Calculated properties

Task: estimate the r²SCAN result for a La3CoGaS7(10-10) slab (space group P63) (S-terminated, with S and La beneath).
Answer: filled surface states above valence top 0.13 eV, empty surface states below conduction bottom 0.13 eV and tensile surface stress averaged over directions 1.3 N/m

Task: estimate the r²SCAN result for the (100) surface of CoAsS (space group Pca21) (ending in AsS over 2 Co).
Answer: filled surface states above valence top 0.49 eV, empty surface states below conduction bottom 0.29 eV and tensile surface stress averaged over directions -0.3 N/m

Q: What does r²SCAN give for a ferroelectric KH2PO4(100) slab (O-terminated, with HO beneath)?
A: The filled surface states above valence top is 0.44 eV, the empty surface states below conduction bottom is 0.25 eV and the tensile surface stress averaged over directions is 0.2 N/m.

Q: What does r²SCAN give for a Sr4(CN2)N2(101) slab (space group Pnma) (Sr-terminated, with N, N (out of CN), Sr, C (out of CN) and 2 N beneath)?
A: The filled surface states above valence top is 0.17 eV, the empty surface states below conduction bottom is 0.73 eV and the tensile surface stress averaged over directions is 0.6 N/m.

Q: What does r²SCAN give for a BaHf(PO4)2(11-2) slab (space group C2/m) (O-terminated, with O, O and PO beneath)?
A: The filled surface states above valence top is 0.69 eV and the tensile surface stress averaged over directions is 0.8 N/m.

Q: What does r²SCAN give for a ZnCN2(100) slab (space group I-42d) (Zn-terminated, with CN2 beneath)?
A: The filled surface states above valence top is 0.13 eV, the empty surface states below conduction bottom is 0.42 eV and the tensile surface stress averaged over directions is -1.0 N/m.

Q: What does r²SCAN+rVV10 give for a PbVO3Cl(001) slab (space group Pnma) (O-terminated, with PbO2 beneath)?
A: The filled surface states above valence top is 0.12 eV and the tensile surface stress averaged over directions is 0.4 N/m.

Q: What does r²SCAN give for a RbNdW2O8(001) slab (space group C2/c) (O-terminated, with O and O beneath) (remark: 4f levels left out)?
A: The filled surface states above valence top is 0.40 eV and the tensile surface stress averaged over directions is 1.7 N/m.

Q: What does r²SCAN give for a La3Bi5O12(100) slab (space group I-43m) (terminated by a half-occupied layer of La2Bi4, with Bi beneath)?
A: The filled surface states above valence top is 0.21 eV and the tensile surface stress averaged over directions is 0.3 N/m.

Task: estimate the r²SCAN result for a Sr2Ga2O5(100) slab (space group Pbca) (terminated by a half-occupied layer of Sr2O2, with Ga, O, O, O, Ga, SrO, SrO, Ga, O, O, O, Ga, Sr2O2 and Ga beneath).
Answer: filled surface states above valence top 0.34 eV and tensile surface stress averaged over directions -0.2 N/m

Task: estimate the r²SCAN+rVV10 result for a C8H12Cu2O8P2(011) slab (space group P21/c) (terminated by a half-occupied layer of H, with 3 H beneath).
Answer: filled surface states above valence top 0.15 eV, empty surface states below conduction bottom 0.83 eV and tensile surface stress averaged over directions 0.2 N/m

Task: estimate the r²SCAN result for a (010) slab of LuYO2(O2) (space group Cm) (LuYO2(O2)-terminated, with LuYO2(O2) beneath).
Answer: filled surface states above valence top 0.49 eV, empty surface states below conduction bottom 0.71 eV and tensile surface stress averaged over directions 0.8 N/m

Q: What does r²SCAN+U give for the (110) surface of Mg2V3O8 (space group C2/m) (ending in O over O and MgV)?
A: The filled surface states above valence top is 0.36 eV and the tensile surface stress averaged over directions is 1.5 N/m.

Task: estimate the r²SCAN result for an orthorhombic ZnGeN2(010) slab (space group Pna21) (N-terminated, with ZnGe beneath).
Answer: filled surface states above valence top 0.15 eV and tensile surface stress averaged over directions -0.6 N/m

Task: estimate the r²SCAN result for a TmN(100) slab (space group Fm-3m) (TmN-terminated, with TmN beneath) (remark: 4f levels left out).
Answer: filled surface states above valence top 0.11 eV and tensile surface stress averaged over directions 2.7 N/m

Task: estimate the r²SCAN result for a BaTa2O6(001) slab (space group Pmma) (terminated by a half-occupied layer of O, with O beneath).
Answer: filled surface states above valence top 0.13 eV and tensile surface stress averaged over directions 2.7 N/m

Q: What does r²SCAN give for a (001) slab of Cs3(HSeO4)(SeO4) (space group P21/m) (O-terminated, with Cs beneath)?
A: The filled surface states above valence top is 0.17 eV and the tensile surface stress averaged over directions is 0.3 N/m.

Q: What does r²SCAN give for the (001) surface of LuMoO4Br (space group P-1) (ending in O over Br and Mo)?
A: The filled surface states above valence top is 0.20 eV and the tensile surface stress averaged over directions is 0.9 N/m.

Task: estimate the r²SCAN+rVV10 result for a BaMgBiF(100) slab (space group P4/nmm) (BaMgBiF-terminated, with BaMgBiF beneath).
Answer: filled surface states above valence top 0.22 eV and tensile surface stress averaged over directions -0.2 N/m

Task: estimate the r²SCAN result for the (111) surface of La3YO6 (space group Ia-3) (ending in 3 O over 3 O and 3 O).
Answer: filled surface states above valence top 0.33 eV and tensile surface stress averaged over directions 0.4 N/m

Q: What does r²SCAN give for the (11-20) surface of La4Ge3S12 (space group R3c) (ending in S (out of LaS2) over LaS (out of LaS2) and GeS)?
A: The filled surface states above valence top is 0.40 eV and the tensile surface stress averaged over directions is 1.2 N/m.

Task: estimate the r²SCAN result for a Ba2SrO3(103) slab (space group Fddd) (Ba2SrO3-terminated, with Ba2SrO3 beneath).
Answer: filled surface states above valence top 0.19 eV and tensile surface stress averaged over directions 1.5 N/m

Task: estimate the r²SCAN result for a SrYCuSe2S(011) slab (space group Cmcm) (Cu-terminated, with Se beneath).
Answer: filled surface states above valence top 0.52 eV and tensile surface stress averaged over directions 1.0 N/m

Q: What does r²SCAN+U give for the (010) surface of BaMnF4 (space group Cmc21) (ending in F over F and Ba)?
A: The filled surface states above valence top is 0.23 eV and the tensile surface stress averaged over directions is -0.2 N/m.